Calculated properties

[DFT-HSE06] TaWMo2, film, in (010) orientation,, about 9 Å thick (on the ordered crystal's own axes), with Ti for the outermost Mo: near-Fermi-level density of states (DOS, window half-width ≈ 0.2 eV) = 0.809 states/eV per atom
[PBEsol+D3(BJ)] LaUAs2 [P4/mmm, tetragonal]: near-Fermi-level density of states (DOS, window half-width ≈ 0.2 eV) = 1.966 states/eV per atom, mean Fermi velocity ⟨vF⟩ = 1.107 10⁵ m/s, spin polarization near EF = 83.80 %, largest local magnetic moment (spin contribution) = 2.107 Bohr magnetons
[DFT-r2SCAN] BaYZn2Ge2, film, in (11-20) orientation,, about 8 Å thick (on the ordered crystal's own axes), with Hg for the outermost Zn: near-Fermi-level density of states (DOS, window half-width ≈ 0.2 eV) = 0.604 states/eV per atom
[DFT-HSE06] VWPd4 [P4/mmm], (110) surface, 3.9 Å film (remark: doubtful): near-Fermi-level density of states (DOS, window half-width ≈ 0.2 eV) = 0.495 states/eV per atom